Computed values

compound & space group & case & method & remark & result \\
\hline
Zn diffusion in bulk fcc Al & - & - & RPBE & the same calculation in r2SCAN missed its lab check & energy of the substitutional Zn above the most stable state of Zn there 0.00 eV; energy of the pair of substitutional Zn and a vacancy on Al sites above the most stable state of Zn there 0.60 eV \\
cubic STO & Pm-3m, no. 221 & W$_{Sr}$ center & r²SCAN with HSE06 band edges + a polaron self-interaction correction & spin-orbit coupling matters here, and is left out; less sure for a partly filled d or f shell; a charge may not be stable; the host's gap is unsure & transition level above valence band (+4/+3) 2.58 eV; transition level below conduction band (+4/+3) 0.75 eV \\